First-principles data

Co₄RuBe₂₀Al₄Si (space group R3m, #160) by DFT-r2SCAN -> density 4.08 g/cm³, energy above competing phases 13 meV/atom, cohesive energy 4.33 eV/atom
BaLaSn₂SiP₃S₁₂ (space group P1, #1) by SCAN -> density 3.48 g/cm³
Rb2BrCl5 (space group R-3m) by r2SCAN+rVV10 -> density 3.12 g/cm³, energy above competing phases 17 meV/atom, cohesive energy 2.49 eV/atom
Ti₃TaFe₂NiIrAs₄ (space group Pmm2, #25) by DFT-r2SCAN -> density 8.89 g/cm³
HfGeTe₄ (space group P2₁/m, #11) by rev-vdW-DF2 -> density 6.42 g/cm³, energy above competing phases 27 meV/atom [experiment: HfGeTe4 (orthorhombic, Cmc21): density = 7.35 g/cm³ (113 K, X-ray density)]
Li3Pt2In3 (space group P-4m2) by DFT-r2SCAN -> density 9.36 g/cm³, energy above competing phases 9 meV/atom, cohesive energy 3.54 eV/atom, states at Fermi level 0.29 per eV per atom
Fe5Ni4Si18 (space group I4/mmm) by DFT-r2SCAN -> density 4.92 g/cm³, energy above competing phases 48 meV/atom, cohesive energy 4.93 eV/atom, states at Fermi level 0.41 per eV per atom
MgZn₃Se₄ (space group I4̄2m, #121) by DFT-r2SCAN -> density 4.72 g/cm³, energy above competing phases 11 meV/atom, cohesive energy 3.02 eV/atom
CaNbN₂ (space group R3̄m, #166) by DFT-r2SCAN -> density 5.52 g/cm³, energy above competing phases 24 meV/atom, states at Fermi level 0.41 per eV per atom
RhIrSb₆ (space group C2/m, #12) by DFT-r2SCAN -> density 8.42 g/cm³, energy above competing phases -1 meV/atom, cohesive energy 3.90 eV/atom
Tl₂Hg₂ZnS₄ (space group C2/c, #15) by r2SCAN+rVV10 -> density 7.63 g/cm³, energy above competing phases 6 meV/atom
α-MnTe (space group P63/mmc) by r2SCAN+rVV10 -> density 6.31 g/cm³, energy above competing phases 12 meV/atom, cohesive energy 3.54 eV/atom [experiment: density = 6 g/cm³ (hexagonal, 298 K), cohesive energy = 585 kJ/mol, or 3.03 eV per atom (heats of formation)]
PbMgSe₂ (space group R3̄m, #166) by r2SCAN+rVV10 -> density 6.57 g/cm³, cohesive energy 3.61 eV/atom
BiZn₄Sb₇O₁₆ (space group Pm, #6) by r2SCAN+rVV10 -> density 6.14 g/cm³, energy above competing phases 10 meV/atom, cohesive energy 4.16 eV/atom
Ba₂HfTiO₆ (space group Fm3̄m, #225) by DFT-r2SCAN -> density 7.29 g/cm³, energy above competing phases 5 meV/atom, cohesive energy 6.74 eV/atom
Ti₇Si₄N₁₃ (space group R3̄m, #166) by DFT-r2SCAN -> density 4.34 g/cm³, energy above competing phases 66 meV/atom, cohesive energy 6.33 eV/atom, states at Fermi level 0.24 per eV per atom
orthorhombic perovskite SmFeO₃ by r2SCAN+U -> density 7.22 g/cm³, energy above competing phases -27 meV/atom [experiment: density = 7.239 g/cm³ (single crystal, X-ray density, X-ray diffraction)]
InSbSe₃ (space group C2/m, #12) by r2SCAN+rVV10 -> density 5.86 g/cm³, energy above competing phases -7 meV/atom, cohesive energy 3.20 eV/atom [experiment: InSbSe3 (α, orthorhombic): density = 6.16 g/cm³]
gamma′-V₂O₅ (space group Pnma, #62) by r2SCAN+U -> density 3.13 g/cm³, energy above competing phases 19 meV/atom [experiment: V2O5 (shcherbinaite, Pmmn): density = 3.36 g/cm³ (synthetic)]
ScAsSe₃ (space group R3m, #160) by vdW-DF-cx -> density 5.20 g/cm³, energy above competing phases 26 meV/atom
CrIr2V3O12 (space group Imma) by r2SCAN+U -> density 5.30 g/cm³, energy above competing phases 73 meV/atom
RuPS (space group P21/c) by r2SCAN+rVV10 -> density 6.01 g/cm³, energy above competing phases -74 meV/atom, cohesive energy 5.23 eV/atom [experiment: density = 6.04 g/cm³ (arsenopyrite type, 298 K, X-ray density)]
Y₅Pd₂Bi (space group I4/mcm, #140) by DFT-r2SCAN -> density 6.84 g/cm³, energy above competing phases 4 meV/atom, cohesive energy 4.64 eV/atom, states at Fermi level 0.71 per eV per atom
zircon-type ScPO4 (space group I41/amd) by DFT-r2SCAN -> density 3.70 g/cm³, energy above competing phases -151 meV/atom, cohesive energy 6.28 eV/atom [experiment: density = 3.7 g/cm³ (tetragonal)]
Cs₂SnF₆ (space group P3̄m1, #164) by DFT-r2SCAN -> density 4.78 g/cm³, energy above competing phases -66 meV/atom, cohesive energy 4.12 eV/atom
Co₃BeSi₄ (space group R3̄m, #166) by DFT-PBEsol -> density 5.40 g/cm³, energy above competing phases 41 meV/atom, states at Fermi level 0.44 per eV per atom
Sn2Ge2SeS3 (space group Pm) by rev-vdW-DF2 -> density 4.94 g/cm³, energy above competing phases 14 meV/atom
Li2SnMoO6 (space group R3) by r2SCAN+U -> density 5.22 g/cm³, energy above competing phases 102 meV/atom
Zn₂AsP (space group P2₁2₁2₁, #19) by r2SCAN+rVV10 -> density 5.44 g/cm³, energy above competing phases 35 meV/atom, cohesive energy 2.70 eV/atom
CdMnS₂ (space group P3m1, #156) by DFT-r2SCAN -> density 4.10 g/cm³, energy above competing phases 16 meV/atom, cohesive energy 3.49 eV/atom
Cu₅Zn₄Al (space group P4/mmm, #123) by DFT-r2SCAN -> density 8.04 g/cm³, energy above competing phases 20 meV/atom, cohesive energy 3.03 eV/atom, states at Fermi level 0.22 per eV per atom
Li₂Zr₃N₄ (space group R3̄m, #166) by DFT-r2SCAN -> density 5.78 g/cm³, energy above competing phases 14 meV/atom, cohesive energy 5.96 eV/atom, states at Fermi level 0.23 per eV per atom